DFT results

| Crystal | Theory | Remark | Result |
|---|---|---|---|
| amorphous Si0.71B0.24Al0.05OxNy (N/(N+O) = 0.63) | DFT (r2SCAN) | a learned potential made the glass | total dielectric constant (electronic + ionic) 6.88 |
| amorphous Zn0.48In0.4Ga0.12O1.26 | r2SCAN with HSE06's shift | a learned potential made the glass | index of refraction at 633 nm 2.094 |
| amorphous B77N23 at 1.759 g/cm³ | r2SCAN+rVV10 | a learned potential made the glass | elastic modulus 167 GPa; average coordination number Z 4.16; mean bond length ⟨d⟩ 1.665 Å; formation energy -0.173 eV atom⁻¹; P -4.8 GPa |
| amorphous Si0.78B0.1Al0.07Ti0.05O1.915 | r2SCAN with HSE06's shift | a learned potential made the glass | index of refraction at 633 nm 1.518 |
| amorphous ZrO2-Ta2O5 (26.6 mol% Ta2O5, balance ZrO2) | r2SCAN+rVV10 | a learned potential made the glass | density (d) 6.613 g/cm^3; elastic modulus 118 GPa; average cation coordination number 6.24; mean bond length ⟨d⟩ 2.074 Å; formation energy -3.37 eV atom⁻¹ |
| amorphous Al2O3-B2O3-SiO2-K2O (30.5 mol% SiO2, 27.1 mol% B2O3 and 9.3 mol% K2O, balance Al2O3) | DFT (r2SCAN) | a learned potential made the glass | total dielectric constant (electronic + ionic) 5.74 |
| amorphous Si72Al28 oxide | hybrid DFT (HSE06) | a learned potential made the glass | calculated electronic gap counting tail states 6.02 eV |
| amorphous Si58Sr35Ba7 oxide | r2SCAN+rVV10 | a learned potential made the glass | density (d) 3.455 g/cm^3; elastic modulus 55.1 GPa; average cation coordination number 5.20; mean bond length ⟨d⟩ 2.185 Å; formation energy -3.16 eV atom⁻¹ |
| amorphous SnO2-ZnO-WO3 (33 mol% ZnO and 20 mol% WO3, balance SnO2) | DFT (r2SCAN) | a learned potential made the glass | total dielectric constant (electronic + ionic) 13.3 |
| amorphous As7Se93 | r2SCAN+rVV10 | a learned potential made the glass | density (d) 4.190 g/cm^3; elastic modulus 11.6 GPa; average coordination number Z 2.08; mean bond length ⟨d⟩ 2.369 Å; formation energy 0.0703 eV atom⁻¹ |
| amorphous Ge27Se39Te34 | r2SCAN with HSE06's shift | a learned potential made the glass | index of refraction at 1550 nm 3.218 |
| amorphous Ta2O5-SiO2-TiO2 (27.9 mol% SiO2 and 25 mol% TiO2, balance Ta2O5) | r2SCAN+rVV10 | a learned potential made the glass | density (d) 5.952 g/cm^3; elastic modulus 82.6 GPa; average cation coordination number 5.15; mean bond length ⟨d⟩ 1.886 Å; formation energy -3.04 eV atom⁻¹ |
| amorphous HfO2-Al2O3-ZrO2-Sc2O3 (28.9 mol% ZrO2, 17.6 mol% Al2O3 and 8.2 mol% Sc2O3, balance HfO2) | DFT (r2SCAN) | a learned potential made the glass | total dielectric constant (electronic + ionic) 19.7 |
| amorphous Y2O3-HfO2-Al2O3 (24.6 mol% HfO2 and 10.5 mol% Al2O3, balance Y2O3) | r2SCAN with HSE06's shift | a learned potential made the glass | calculated Tauc band gap 5.50 eV; index of refraction at 633 nm 1.973 |
| amorphous Si0.68Al0.26Ca0.06OxNy (N/(N+O) = 0.45) | r2SCAN+rVV10 | a learned potential made the glass | density (d) 2.866 g/cm^3; elastic modulus 155 GPa; average cation coordination number 4.11; mean bond length ⟨d⟩ 1.785 Å; formation energy -2.14 eV atom⁻¹ |
| amorphous Ga0.5Sn0.32In0.18O1.66 | DFT (r2SCAN) | a learned potential made the glass | total dielectric constant (electronic + ionic) 13.1 |